DFT results

crystal  symmetry  case  functional  remark  formation energy [eV]
MgPt₆Al  P4/mmm  neutral point defect Pt_Al, 32-atom supercell, elemental reference states  MS-PBEl  doubtful: it includes the strain energy of another functional's geometry  3.59
ordered AlP₀.₅As₀.₅  Pca2₁  neutral point defect V_Al (next to 3 As and 1 P), 32-atom supercell, elemental reference states  TM  doubtful: it includes the strain energy of another functional's geometry  3.15
Ti₃MnRh₂  P4/mmm  neutral point defect V_Ti (8-fold site), 24-atom supercell, elemental reference states  MACE-MPA-0 (machine-learned potential)  -  2.33
TaPt2SSe5  Cm  neutral Se vacancy (site 1 of 5), 36-atom cell, from the pure elements  SevenNet-0 (machine-learned potential)  doubtful: it includes the strain energy of another functional's geometry  0.45
Mg₂IrAl₃  R3̄m  neutral point defect V_Ir, 24-atom supercell, elemental reference states  MS-PBEl  doubtful: it includes the strain energy of another functional's geometry  2.31
In₇N₆As  P1  neutral point defect V_N (site 3 of 6), 28-atom supercell, elemental reference states  PBEsol  -  1.31
Mg₃Y₃PdGa₂  P31m  neutral point defect Pd_Mg, 27-atom supercell, elemental reference states  r2SCAN  -  -0.24
MgRh₂Si  Fm3̄m  neutral point defect Si_Mg, 32-atom supercell, elemental reference states  HSE06  doubtful: it includes the strain energy of another functional's geometry  0.81
TaPd₉Sb₂  P4/mmm  neutral point defect V_Sb, 24-atom supercell, elemental reference states  PBEsol  -  1.78
MgIn2GeO6  R3  neutral In-on-Mg antisite, 40-atom cell, from the pure elements  PBEsol  -  3.88
Pd₃Sn  I4/mmm  neutral point defect Hᵢ, in the palladium-rich limit, using a cell of 32 atoms  r2SCAN  -  0.49
InAl₅P₂As₄  P3m1  neutral point defect V_In, 48-atom supercell, elemental reference states  PBEsol  -  2.45
Sr₂MgAg₄Ga₃  P4̄m2  neutral point defect Gaᵢ, 30-atom supercell, elemental reference states  HSE06  doubtful: it includes the strain energy of another functional's geometry  0.98
Rh₂Pt  P3̄m1  neutral point defect Pt_Rh, in the platinum-rich limit, using a cell of 27 atoms  PBEsol  -  -0.04
Ag2FeGeSe4  Pmn21  neutral Ge interstitial, 32-atom cell, from the pure elements  SevenNet-l3i5 (machine-learned potential)  -  0.85
La₃Pt₄Ge₄  Immm  neutral point defect V_La (12-fold site), 33-atom supercell, elemental reference states  BEEF-vdW  doubtful: it includes the strain energy of another functional's geometry  4.09
Ti₂WIn  P4/mmm  neutral point defect W_Ti, 32-atom supercell, elemental reference states  r2SCAN+SOC  -  0.95
Mg2Sc2Ag3Zn  P-4m2  neutral Ag-on-Mg antisite, 32-atom cell, from the pure elements  PET-OMat-S (machine-learned potential)  -  0.42
Mg₁₄CuAl  P6̄m2  neutral point defect Al_Mg (next to 1 Al, 1 Cu and 10 Mg), 48-atom supercell, elemental reference states  HSE06  doubtful: it includes the strain energy of another functional's geometry  0.11
Pb2CdSnS4  Pmm2  neutral Sn-on-Cd antisite, 32-atom cell, from the pure elements  HSE06  -  0.52
Pt₆Cu₅As  Immm  neutral point defect Pt_Cu (site 1 of 3), 36-atom supercell, elemental reference states  LDA  doubtful: it includes the strain energy of another functional's geometry  0.02
Ti₇Co₃  P6₃mc  neutral point defect V_Ti (site 2 of 3), in the titanium-rich limit, using a cell of 40 atoms  HSE06  doubtful: it includes the strain energy of another functional's geometry  2.35
ordered Mg₀.₂₅Hg₀.₇₅Se₀.₅Te₀.₅  Pmm2  neutral point defect Te_Hg (next to 4 Se), 32-atom supercell, elemental reference states  HSE06  doubtful: it includes the strain energy of another functional's geometry  1.72
Ca₂Pt₄Zn₃Ga  P4̄m2  neutral point defect V_Pt (site 2 of 3), 30-atom supercell, elemental reference states  r2SCAN+SOC  doubtful: it includes the strain energy of another functional's geometry  1.64
ordered Sc₀.₂₅In₀.₅Al₀.₂₅N  P2/m  neutral point defect Sc_In (site 1 of 2), 32-atom supercell, elemental reference states  mBEEF  doubtful: it includes the strain energy of another functional's geometry  -4.68
WTiMo2Te8  P1  neutral Te vacancy (site 2 of 8), 24-atom cell, from the pure elements  MS0  doubtful: it includes the strain energy of another functional's geometry  1.42
Ta₃MoAs₄P₄  Cm  neutral point defect V_As (site 2 of 4), 36-atom supercell, elemental reference states  HSE06  doubtful: it includes the strain energy of another functional's geometry  1.55
Hf4O  Pm-3m  neutral O interstitial, 40-atom cell, Hf-rich  r2SCAN+SOC  doubtful: it includes the strain energy of another functional's geometry  0.39
BaCa₆Mg₂  P4/mmm  neutral point defect Xeᵢ, 36-atom supercell, elemental reference states  r2SCAN+SOC  doubtful: it includes the strain energy of another functional's geometry  2.22
In₂GaP₃  Pmn2₁  neutral point defect Oᵢ, 24-atom supercell, elemental reference states  LDA  doubtful: it includes the strain energy of another functional's geometry  -2.16
Zr₆PtGe₂  P31m  neutral point defect V_Zr (4-fold site), 27-atom supercell, elemental reference states  r2SCAN  -  2.50
MoIr₂Co  I4/mmm  neutral point defect Ir_Mo, 32-atom supercell, elemental reference states  PBEsol  -  0.86